Computed values

[DFT-LDA] Fe2Co3Pt [Cmmm]: near-Fermi-level density of states (DOS, window half-width ≈ 0.2 eV) = 0.969 states/eV per atom, spin polarisation of the electronic states near the Fermi level = -54.36 %, highest spin magnetic moment among all atomic sites = 2.659 μ_B
[DFT (PBE)] cubic SRO (remark: not the ground state): near-Fermi-level density of states (DOS, window half-width ≈ 0.2 eV) = 0.397 states/eV per atom, spin polarisation of the electronic states near the Fermi level = -10.91 %, highest spin magnetic moment among all atomic sites = 1.130 μ_B [expt.: SrRuO3 (perovskite, Pnma): ordered moment = 1.4 μB (for Ru, neutron diffraction)]
[DFT (PBEsol)] Ta3Ge5 [#47]: near-Fermi-level density of states (DOS, window half-width ≈ 0.2 eV) = 0.480 states/eV per atom
[optB88-vdW] Ga4NPAs2 [#111], at 2 GPa (remark: doubtful): near-Fermi-level density of states (DOS, window half-width ≈ 0.2 eV) = 0.059 states/eV per atom
[DFT (PBEsol)] Ir3Cd3AlAs [#25]: near-Fermi-level density of states (DOS, window half-width ≈ 0.2 eV) = 0.523 states/eV per atom
[DFT (PBE)] Fe2Pd3 [#139]: near-Fermi-level density of states (DOS, window half-width ≈ 0.2 eV) = 0.983 states/eV per atom, spin polarisation of the electronic states near the Fermi level = -73.13 %, highest spin magnetic moment among all atomic sites = 3.158 μ_B
[DFT (PBE)] L10 ZnPt, on the lattice of FePt: near-Fermi-level density of states (DOS, window half-width ≈ 0.2 eV) = 0.261 states/eV per atom, Fermi-surface average of vF = 11.30 10⁵ m/s, direction-averaged Drude plasma frequency = 7.987 eV, ħω_p,ab = 7.449 eV, unscreened plasma frequency along c = 8.967 eV, directionally averaged resistivity–mean free path product = 8.931 10⁻¹⁶ Ω m²
[r2SCAN+rVV10] ZnSe2 [P63/mmc] (remark: doubtful): near-Fermi-level density of states (DOS, window half-width ≈ 0.2 eV) = 0.723 states/eV per atom
[DFT (PBE)] silver telluride [#216], at 1 GPa (remark: doubtful: the average over energy may be far from the value at the Fermi level itself, and can even change the other way): near-Fermi-level density of states (DOS, window half-width ≈ 0.2 eV) = 0.113 states/eV per atom
[PBE+D3(BJ)] ZnSeCl [P21/m] (remark: doubtful): near-Fermi-level density of states (DOS, window half-width ≈ 0.2 eV) = 0.137 states/eV per atom
[DFT (PBE)] TaMo [#166]: near-Fermi-level density of states (DOS, window half-width ≈ 0.2 eV) = 0.920 states/eV per atom
[DFT-LDA] YV2CoH6 [#38]: near-Fermi-level density of states (DOS, window half-width ≈ 0.2 eV) = 0.500 states/eV per atom, spin polarisation of the electronic states near the Fermi level = -6.46 %, highest spin magnetic moment among all atomic sites = 0.365 μ_B
[DFT (PBEsol)] ReNi4 [#87] (remark: doubtful): near-Fermi-level density of states (DOS, window half-width ≈ 0.2 eV) = 0.596 states/eV per atom
[DFT (PBEsol)] Fe2PtNi [Pmmm], +4.5% biaxial strain in the (010) plane, other dimensions held: near-Fermi-level density of states (DOS, window half-width ≈ 0.2 eV) = 0.772 states/eV per atom, Fermi-surface average of vF = 3.577 10⁵ m/s, spin polarisation of the electronic states near the Fermi level = -57.18 %, highest spin magnetic moment among all atomic sites = 2.861 μ_B, strain energy = 64.60 meV per atom, direction-averaged in-plane stress σip (positive for tension) = 16.81 GPa
[DFT (PBEsol)] Cd3SnTe4 [Pm-3m]: near-Fermi-level density of states (DOS, window half-width ≈ 0.2 eV) = 0.210 states/eV per atom
[DFT (PBEsol)] ZrTiNbN3 [Imm2], -2.4% biaxial strain in the (001) plane: near-Fermi-level density of states (DOS, window half-width ≈ 0.2 eV) = 0.373 states/eV per atom, strain energy = 22.56 meV per atom, direction-averaged in-plane stress σip (positive for tension) = -14.57 GPa